compound; space group; case; theory; result
ScAl; Pm3̄m, #221; Re diffusion by exchange with a vacancy, on Al's site, paired with a vacancy of Al; r²SCAN; "QTAIM (Bader) net atomic charge of Re at the saddle point -2.92 e; Re magnetic moment at the saddle point 0 Bohr magnetons; saddle-point relaxation volume 0.4 Å³; shortest Re-Sc interatomic distance at the saddle point 2.61 Å; shortest Re-Al interatomic distance at the saddle point 2.65 Å"
nickel monoaluminide; Pm3̄m, #221; substitutional Re impurity at the Al site (Re_Al); r²SCAN; "q_Bader(Re) -0.64 e; magnetic moment on the Re atom 0.87 Bohr magnetons; defect relaxation volume 3.7 Å³; nearest Re–Ni separation 2.51 Å; nearest Re–Al separation 2.85 Å"
zirconium disilicide; Cmcm, #63; substitutional Re impurity at the Zr site (Re_Zr); r²SCAN; "q_Bader(Re) -0.42 e; magnetic moment on the Re atom 0 Bohr magnetons; defect relaxation volume -8.5 Å³; nearest Re–Si separation 2.55 Å"